Computed values

* Na₂CoGaO₄ (P3̄m1, #164), under 20 GPa pressure: LAK calculated Eg^dir 2.531 eV